First-principles data

| formula | space group | method | remark | energy per atom referenced to the Pm-ordered phase with 30% unlike pairs [meV per atom] |
|---|---|---|---|---|
| Bi2GaSbTe6 | Cm, no. 8 | vdW-DF2 | doubtful: it includes the strain energy of another functional's geometry | -17.35 |